First-principles data

crystal, symmetry, theory, result
YZn3Ga2, No. 71, r2SCAN, permittivity at 633 nm (ε1) -1.8; permittivity at 633 nm (ε2) 40
BaNiF5, Immm, r2SCAN+U, mean electron mass 7.40 electron masses
C16H12Br2N4Zn, P-1, r2SCAN+rVV10, nearest neighbours (C–H) 1.08 Å; nearest neighbours (C–N) 1.31 Å; nearest neighbours (C–C) 1.37 Å; nearest neighbours (Zn–N) 2.02 Å; nearest neighbours (Zn–Br) 2.37 Å
C6H16Ag2Br4N2, No. 14, r2SCAN+rVV10, mean Bader charge (Ag) 0.45 e; mean Bader charge (C) 0.17 e; mean Bader charge (N) -1.10 e; mean Bader charge (H) 0.17 e; mean Bader charge (Br) -0.60 e
Y4CuO7, No. 12, r2SCAN, gap slope with pressure -1.5 meV/GPa; calculated gap slope with log volume 0.20 eV; calculated least direct gap slope with log volume 0.13 eV; log moment slope with log volume 0.34; hydrostatic bulk modulus 133 GPa
BaSn6Te8, P-3, r2SCAN+rVV10, field gradient Vzz (Ba) 13.2 ×10²¹ V/m²; field gradient's asymmetry (Ba) 0.00; quadrupole coupling size (Ba) 75.2 MHz; highest NQR line (Ba) 37.6 MHz; field gradient Vzz (Sn) -2.31 ×10²¹ V/m²; field gradient's asymmetry (Sn) 0.46
AgAu5Si, P4/mmm, r2SCAN, unscreened plasma energy of free electrons 7.45 eV; least unscreened plasma energy over polarisations 7.03 eV; plasmonic quality −ε1/ε2 at 633 nm 1.6; sunlight absorbed by an opaque piece 23 %; daylight through a 10 nm film 40 %; width of hyperbolic range 0.00 eV
La3Y2Sn3, No. 193, r2SCAN, plasma frequency 1.66 eV; rms Fermi velocity 2.54 ×10⁵ m/s; resistivity times mean free path 49.4 ×10⁻¹⁶ Ω m²; lowest plasma frequency 1.47 eV; highest plasma frequency 1.99 eV; resistivity times mean free path along best axis 38.0 ×10⁻¹⁶ Ω m²